Calculated properties

Crystal	Symmetry	Case	Theory	Remark	Nitrogen–oxygen bond distance in the defect center [angstrom]
cubic yttrium sesquioxide	-	nitrogen substitutional on oxygen, charge state +2, C1 symmetry	RPBE at r2SCAN's lattice	-	1.399
hafnium(IV) oxide (HfO2)	Pca21	lanthanum substitutional on hafnium neighboring a nitrogen substitutional on oxygen, charge state 0, 4-fold coordinated O site, C1 symmetry	RPBE at r2SCAN's lattice	the structure may be metastable in r2SCAN	1.540
monoclinic zirconium(IV) oxide	P21/c	nitrogen substitutional on oxygen neighboring a strontium substitutional on zirconium, charge state -1, 3-fold coordinated O site, C1 symmetry	PBEsol at r2SCAN's lattice	-	1.499
alpha-aluminum(III) oxide	R-3c	nitrogen substitutional on oxygen neighboring an aluminum vacancy, charge state -1, C1 symmetry	PBEsol at r2SCAN's lattice	-	1.423